RuPt (Pm-3m) / PET-OMAD-S (machine-learned potential) (remark: doubtful: the cell is unstable against strain in DFT) / C11: 119.6 GPa / C12: 358.7 GPa / C44: 199.9 GPa
MgAg2F8 (I422) / PET-MAD-S 1.6 (machine-learned potential) / C11: 42.41 GPa / C12: 67.08 GPa / C13: 36.14 GPa / C33: 137.0 GPa / C44: 27.13 GPa
In2Ga3N4Sb (R3m) / PET-OMat-S (machine-learned potential) / C11: 159.4 GPa / C12: 68.61 GPa / C13: 31.90 GPa / C33: 112.2 GPa / C44: -2.30 GPa
InAt (Fm-3m) / PET-MAD-S 1.6 (machine-learned potential) / C11: 45.09 GPa / C12: 6.35 GPa / C44: -1.28 GPa
ZnCuHf2O6 (R3) / MACE-MPA-0 (machine-learned potential) / C11: 229.9 GPa / C12: 181.0 GPa / C13: 96.37 GPa / C33: 208.8 GPa / C44: -45.02 GPa
Zr2MoGe2 (P4/mbm) / MACE-MPA-0 (machine-learned potential) / C11: -106.5 GPa / C12: 446.8 GPa / C13: 81.70 GPa / C33: 217.0 GPa / C44: 104.5 GPa
NpP (Fm-3m) / r2SCAN meta-GGA (remark: doubtful) / C11: 214.8 GPa / C12: 101.7 GPa / C44: -17.81 GPa
Ta2Co3Ag2 (R3m) / EAM (force field) / C11: 249.8 GPa / C12: 129.8 GPa / C13: 92.65 GPa / C33: 259.0 GPa / C44: 21.25 GPa
Pt3Se2 (R32) / SevenNet-l3i5 (machine-learned potential) / C11: 127.8 GPa / C12: 91.86 GPa / C13: 52.55 GPa / C33: 122.2 GPa / C44: -13.46 GPa
Mn2CuGa (F-43m) / PET-OMat-S (machine-learned potential) / C11: 110.1 GPa / C12: 112.0 GPa / C44: 81.35 GPa
KCl3 (R-3m) / r2SCAN meta-GGA / C11: 10.83 GPa / C12: 9.46 GPa / C13: 11.06 GPa / C33: 28.21 GPa / C44: -1.34 GPa
TiPd2NiGe2 (P-4m2) / SevenNet-l3i5 (machine-learned potential) / C11: 176.6 GPa / C12: 145.0 GPa / C13: 121.4 GPa / C33: 266.4 GPa / C44: -9.07 GPa
VNi (Pm-3m) / r2SCAN meta-GGA (remark: doubtful: the cell is unstable against strain in DFT) / C11: 142.3 GPa / C12: 207.6 GPa / C44: 120.4 GPa
CaAlSbS (R3m) / PET-OMat-S (machine-learned potential) / C11: 72.01 GPa / C12: 34.38 GPa / C13: 25.04 GPa / C33: 67.70 GPa / C44: -0.43 GPa
MgY3Sn2 (P4/mmm) / PET-MAD-S 1.6 (machine-learned potential) (remark: doubtful: the cell is unstable against strain in DFT) / C11: 45.55 GPa / C12: 81.47 GPa / C13: 45.78 GPa / C33: 74.42 GPa / C44: 22.52 GPa
Tl2MnF4 (I4/mmm) / SevenNet-0 (machine-learned potential) (remark: doubtful: the cell is unstable against strain in DFT) / C11: 63.89 GPa / C12: 23.90 GPa / C13: 26.82 GPa / C33: 54.89 GPa / C44: -4.26 GPa
Pd4Cu3Ge (I4/mmm) / MACE-MPA-0 (machine-learned potential) / C11: 234.9 GPa / C12: 64.88 GPa / C13: 146.5 GPa / C33: 157.1 GPa / C44: 73.55 GPa
Ru2Si3Ge (Pn-3m) / MACE-MPA-0 (machine-learned potential) / C11: 128.4 GPa / C12: 167.0 GPa / C44: 20.93 GPa
Mn2Pd3Al (P4mm) / PET-OMat-S (machine-learned potential) / C11: 113.8 GPa / C12: 134.7 GPa / C13: 107.7 GPa / C33: 176.8 GPa / C44: 65.71 GPa
Ta4FeZn (P4/mmm) / MACE-MPA-0 (machine-learned potential) / C11: 227.8 GPa / C12: 116.3 GPa / C13: 146.1 GPa / C33: 208.6 GPa / C44: 50.44 GPa
GaCuSO (R3m) / MACE-MPA-0 (machine-learned potential) / C11: -9.22 GPa / C12: 145.6 GPa / C13: 53.30 GPa / C33: 312.1 GPa / C44: 2.09 GPa
bcc silver / PET-OMat-S (machine-learned potential) / C11: 84.32 GPa / C12: 90.92 GPa / C44: 51.01 GPa
GaAsO3 (R3m) / PBEsol0+SOC (remark: doubtful: the cell is unstable against strain in DFT) / C11: 249.3 GPa / C12: 143.1 GPa / C13: 40.11 GPa / C33: 145.5 GPa / C44: 10.81 GPa
Pd2Cu3 (I4/mmm) / EAM (force field) (remark: doubtful: it relaxed to a cell whose proportions differ from the given one's by over 8%) / C11: 133.7 GPa / C12: 157.6 GPa / C13: 137.4 GPa / C33: 172.6 GPa / C44: 68.34 GPa
Pt3Zn2Sn (P-3m1) / PET-OMat-S (machine-learned potential) / C11: 215.3 GPa / C12: 131.2 GPa / C13: 125.5 GPa / C33: 124.4 GPa / C44: 20.27 GPa
MgTaRh2 (Fm-3m) / PET-OMat-S (machine-learned potential) / C11: 186.1 GPa / C12: 187.2 GPa / C44: 79.71 GPa
Ti2MoPt (P4/mmm) / r2SCAN meta-GGA (remark: doubtful: the k-mesh, or the interpolation on it, may be too coarse) / C11: 270.0 GPa / C12: 191.1 GPa
Ag3Cu2NiSn2 (R3m) / PET-OMat-S (machine-learned potential) / C11: 95.39 GPa / C12: 133.9 GPa / C13: 64.18 GPa / C33: 130.9 GPa / C44: -37.94 GPa
Sn3Bi (I-42d) / SevenNet-0 (machine-learned potential) / C11: 55.50 GPa / C12: 37.00 GPa / C13: 25.84 GPa / C33: 66.70 GPa / C44: 1.32 GPa
W3Pt2 (P6_3/mmc) / GGA-PBEsol (remark: doubtful: the cell is unstable against strain in DFT) / C11: 212.4 GPa / C12: 300.7 GPa / C13: 183.6 GPa / C33: 342.1 GPa / C44: 70.93 GPa
V4Nb4Mo (I4/mmm) / PET-OMat-S (machine-learned potential) / C11: 228.8 GPa / C12: 139.4 GPa / C13: 139.0 GPa / C33: 230.5 GPa / C44: -9.69 GPa
body-centered cubic lead / MACE-MPA-0 (machine-learned potential) (remark: doubtful: the cell is unstable against strain in DFT) / C11: 31.65 GPa / C12: 39.90 GPa / C44: 14.43 GPa